Simulation summary

We ran rev-vdW-DF2 on the surface reaction CH₃C(C)C(C)CH₂_ads → CH₂C(C)C(C)CH₂_ads + H_ads on Ru(0001) with 3.9 × 10¹⁴ cm⁻² of preadsorbed O (slab area 1.02 × 10⁻¹⁴ cm² per cell) (remark: the layer rearranges into a higher form than its reference, and a lower one may exist) and found that its C-H separation at the saddle point for the dissociating bond is 1.48 angstrom, its magnitude of the TS imaginary frequency with the slab atoms held fixed is 814 cm-1, its q_Bader(ads) at the TS is -0.96 e and its zero-point energy contribution to the forward activation barrier is -0.15 eV.